Within r2SCAN+rVV10, monoclinic Na$_5$PaTe$_5$ [C2/m] is found to have an average Bader volume of Na of 10.8 Å³, an average Bader volume of Pa of 22.2 Å³ and an average Bader volume of Te of 55.3 Å³. Within r2SCAN+rVV10, C17H15BrN2O3 [P-1] is found to have an energy separation ΔE to the next valence band of 0.01 eV. Within r2SCAN, NbVMoRu [F-43m] is found to have a 4d orbital population per Ru atom (occupied states) of 7.2 and an occupied Ru 4d band center relative to the Fermi level of -3.38 eV. Within r2SCAN+rVV10 shifted to the HSE06 gap, rhombohedral TlRuO$_3$ [R-3] is found to have a computed blueshift of the absorption onset from the bandgap of 0.20 eV, a direct absorption edge (α = 10 μm⁻¹) of 1.63 eV, a direct absorption coefficient at 589 nm of 63 per μm and a limiting efficiency of a 0.5-micrometre-thick solar cell based on the direct absorption spectrum of 25.8 %. tetragonal AgInSiS$_4$ [I-4] was studied in GW (G0W0 from r2SCAN), where its computed band gap equals 3.2 eV. As2SeS2 [R-3m] was studied in r2SCAN+rVV10, where its average volume per atom equals 21 Å3/atom. Within r2SCAN, tetragonal NbMo [P4/nmm] is found to have an average Bader charge of Nb of 0.37 e and an average Bader charge of Mo of -0.37 e. monoclinic BaPoO$_3$ [P2$_1$/m] was studied in r2SCAN, where its electron effective mass along the b axis equals 0.74 mₑ, its electron effective mass m$_e$* at 4° from a equals 0.89 mₑ and its electron effective mass in a direction tilted 4 degrees from the perpendicular to the ab plane equals 10 mₑ. orthorhombic Sc$_4$Al$_3$Sn [Pmm2] was studied in r2SCAN, where its density of states at the Fermi energy equals 0.82 per eV per atom. Within r2SCAN+rVV10, Pb2Te3 [C2/c] is found to have a C$_{11}$ of 49.1 GPa, a C$_{12}$ of 32.2 GPa, a C$_{13}$ of 12.6 GPa, a C$_{22}$ of 42.7 GPa, a C$_{23}$ of 25.9 GPa and a C$_{33}$ of 52.7 GPa. trigonal TlAgMnCl$_6$ [P312] was studied in r2SCAN+U+rVV10, where its electron density-of-states effective mass equals 0.30 mₑ, its effective conduction band density of states (300 K) equals 4.2e+18 cm^-3, its gap to the next-higher conduction band in the same spin channel equals 0.92 eV, its hole effective mass equals 1.5 mₑ, its density-of-states mass m$_d$* for holes equals 6.4 mₑ and its N$_v$ at room temperature equals 4.1e+20 cm^-3. Within r2SCAN, monoclinic Bi$_2$MgTiO$_6$ [P2$_1$/c] is found to have a 6s orbital population per Bi atom (occupied states) of 1.8, a DOS-weighted average of E − E$_{VBM}$ over occupied Bi 6s states of -8.39 eV, a 6p orbital population per Bi atom (occupied states) of 1.3, a DOS-weighted average of E − E$_{VBM}$ over occupied Bi 6p states of -4.15 eV, a 3d orbital population per Ti atom (occupied states) of 1.9 and a DOS-weighted average of E − E$_{VBM}$ over occupied Ti 3d states of -3.67 eV. Within r2SCAN, tetragonal Ca$_2$IrSi$_2$ [P4/mbm] is found to have a plasma energy of 3.01 eV, an RMS Fermi velocity of 4.60 ×10⁵ m/s, a ρλ of 25.6 ×10⁻¹⁶ Ω m², a smallest principal plasma frequency of 2.04 eV, a max. plasma freq. of 3.40 eV and a best-axis ρλ of 20.6 ×10⁻¹⁶ Ω m². Within r2SCAN, full-Heusler Co2ZrGa [Fm-3m] is found to have a C$_{11}$ of 253 GPa, a C$_{12}$ of 103 GPa and a C$_{44}$ of 100 GPa. tetragonal CaMg$_4$In$_{15}$ [P4/mmm] was studied in r2SCAN, where its average Bader charge of Ca equals 1.31 e, its average Bader charge of Mg equals 1.45 e and its average Bader charge of In equals -0.47 e. tetragonal BaAu$_2$ZnGa [I-4m2] was studied in r2SCAN, where its average volume per atom equals 23 Å3/atom. Within r2SCAN shifted to the HSE06 gap, monoclinic CuScSnS$_3$ [P2$_1$/m] is found to have a computed blueshift of the absorption onset from the bandgap of 0.71 eV, a direct absorption edge (α = 10 μm⁻¹) of 2.93 eV, a direct absorption coefficient at 589 nm of 0.053 per μm and a limiting efficiency of a 0.5-micrometre-thick solar cell based on the direct absorption spectrum of 11.0 %. SrRh2Al5 [Immm] was studied in r2SCAN, where its average volume per atom equals 19 Å3/atom. Within r2SCAN, monoclinic SrCa(O$_2$)$_2$ [C2] is found to have a C$_{44}$ of 47.6 GPa, a C$_{55}$ of 49.0 GPa, a C$_{66}$ of 33.1 GPa, a C$_{15}$ of 3.4 GPa, a C$_{25}$ of -13.0 GPa and a C$_{35}$ of -4.1 GPa. Y₂IrAuAl₄ [Amm2, no. 38] was studied in r2SCAN, where its average volume per atom equals 19 Å3/atom. Within r2SCAN+rVV10, orthorhombic Li$_4$Sr$_3$Sb$_4$ [Immm] is found to have a formation enthalpy of -1.0 eV atom⁻¹. Within r2SCAN, SrCaS6 [C2] is found to have an energy above the ground-state hull of 66 meV/atom, a cohesive energy (E$_{coh}$) of 3.87 eV atom⁻¹ and a ρ of 2.79 g/cc. Within r2SCAN+rVV10, monoclinic C$_{12}$H$_8$CoN$_{10}$ [C2/m] is found to have an opposite-spin valence band edge below the VBM of 0.31 eV and an E$_{CBM}$(opposite spin) − E$_{CBM}$ of 0.03 eV. Within r2SCAN+U, monoclinic Ni$_3$O$_2$(BO$_3$) [P2/m] is found to have a C$_{44}$ of 42.7 GPa, a C$_{55}$ of 91.5 GPa, a C$_{66}$ of 60.2 GPa, a C$_{15}$ of -0.4 GPa, a C$_{25}$ of 4.2 GPa and a C$_{35}$ of 0.9 GPa. Within r2SCAN, tetragonal Fr$_2$KGa$_9$ [I-4m2] is found to have a formation enthalpy of -0.2 eV atom⁻¹. Within r2SCAN+rVV10, Tl2PdSe2 [Pbam] is found to have a plasma energy of 0.76 eV, an RMS Fermi velocity of 2.79 ×10⁵ m/s, a ρλ of 250 ×10⁻¹⁶ Ω m², a smallest principal plasma frequency of 0.54 eV, a max. plasma freq. of 0.90 eV and a best-axis ρλ of 184 ×10⁻¹⁶ Ω m². Within r2SCAN, NiRhAl2 [P4/mmm] is found to have a ρλ product along the least favorable axis of 11.7 ×10⁻¹⁶ Ω m². Within r2SCAN + SOC, monoclinic Rb$_2$Pb$_2$Se$_2$S [C2/m] is found to have a SOC-induced valence-band spin splitting of 0.00 meV, a coefficient α of the SOC-induced valence-band spin splitting of 0.00 eV Å, a SOC-induced conduction-band spin splitting of 0.00 meV and a SOC-induced spin-splitting parameter α (conduction band) of 0.00 eV Å. AgV2(PO4)(P2O7) [C2/c] was studied in r2SCAN+U, where its magnetic moment equals 0.2 Bohr magnetons per atom. tetragonal Ca$_5$Pd$_4$Au [P4/mmm] was studied in r2SCAN, where its bulk modulus B$_0$ equals 60 GPa. Within r2SCAN, monoclinic K$_2$UHfN$_4$ [P2/m] is found to have a conduction-band effective mass of 2.90 mₑ. Within r2SCAN, tetragonal NiCuAu$_6$ [I4/mmm] is found to have an average volume per atom of 16 Å3/atom.